Within rev-vdW-DF2, a bilayer of BiTeCl (Te-Bi-Cl from the bottom) on BiTeCl (Cl-Bi-Te from the bottom) in AcB AcB stacking (stacking listed bottom to top, anions in uppercase) (remark: not checked against measurements; sensitive to the choice of valence shells) is found to have an energy relative to the AcB CbA stacking of -17.92 meV per unit cell and an interlayer spacing d (between the facing atomic planes) of 3.088 Å.